With PET-OMAD-S (machine-learned potential), we obtain for CaMgZn2Se4 in Amm2 (remark: doubtful: the cell and its end members may not have kept one structure) a mixing energy relative to MgZnSe₂ and CaZnSe₂ in the Cmmm structure of 12.14 meV atom⁻¹.